Calculated properties

1. La2CdO2 in I4/mmm: vdW-DF-cx energy of formation -2.49 eV per atom
2. AgLuYO₂ in I4mm: DFT-HSE06 energy of formation -2.54 eV per atom
3. ordered Zr₀.₇₅Ti₀.₂₅F₂ in R3m: r2SCAN+D3(BJ) energy of formation -3.13 eV per atom
4. ordered CdSe₀.₈Te₀.₂ in R3m: PET-OMat-S (machine-learned potential) energy of formation -0.58 eV per atom
5. Ga₂SSe₂ in Imm2: PET-MAD-S 1.6+D3(BJ) (machine-learned potential) energy of formation -0.77 eV per atom
6. BeKAs in P6̄m2: DFT-PBEsol energy of formation -0.38 eV per atom
7. RuNa₂Br₆ in R3̄: OFR2 (remark: doubtful: it includes the strain energy of another functional's geometry) energy of formation -1.06 eV per atom
8. PdSn in Cmcm: SevenNet-l3i5 (machine-learned potential) energy of formation -0.47 eV per atom